A surface Ru atom (bonded to 9 Ru, and to Al of the adsorbate; level with the adsorbate-free surface's top heavy atom) beside intact adsorbed AlMeCl2 on bare Ru(0001) (coverage 0.99 per nm²) was studied in r2SCAN+rVV10 (remark: at best metastable, as a reacted form is lower), where its length of the shortest ruthenium–ruthenium bond equals 2.58 angstrom, its maximum Ru–Ru bond length equals 2.77 angstrom and its bond length between surface Ru and adsorbate Al equals 2.54 angstrom.